tetragonal Fe2CoNi (P4/mmm, No. 123) was studied in MACE-MPA-0 (machine-learned potential), where its bulk modulus equals 181 GPa.
Within SevenNet-l3i5 (machine-learned potential), monoclinic Ag2CdSiSe3Te (Cm, No. 8) (at 0.5 GPa) is found to have a bulk modulus of 45 GPa.
Within PET-OMat-S (machine-learned potential), tetragonal TaTi3P2 (I4mm, No. 107) is found to have a bulk modulus of 170 GPa.
Within SevenNet-0 (machine-learned potential), tetragonal YCu2Ga2 (P4/nmm, No. 129) is found to have a bulk modulus of 95 GPa.
monoclinic Ca2HfZrSb4 (P2/m, No. 10) was studied in PET-MAD-S 1.6 (machine-learned potential), where its bulk modulus equals 57 GPa.
monoclinic FePt3Ni8 (P2/m, No. 10) was studied in EAM (force field), where its bulk modulus equals 205 GPa.
Within HSE06 hybrid DFT, triclinic MnGeF6 (P-1, No. 2) is found to have a bulk modulus of 19 GPa.
trigonal VWZn (P3m1, No. 156) was studied in MACE-MPA-0 (machine-learned potential), where its bulk modulus equals 183 GPa.
cubic V6RuCo (Pm-3, No. 200) was studied in GGA-PBEsol, where its bulk modulus equals 236 GPa.
Within PET-OMAD-S (machine-learned potential), rhombohedral copper carbodiimide (R-3m, No. 166) is found to have a bulk modulus of 119 GPa.
Within PET-OMat-S (machine-learned potential), orthorhombic Ag2SnTiTe4 (Fmm2, No. 42) is found to have a bulk modulus of 29 GPa.
Within PET-OMat-S (machine-learned potential), IrRuNi4Al6 (I4mm) is found to have a bulk modulus of 175 GPa.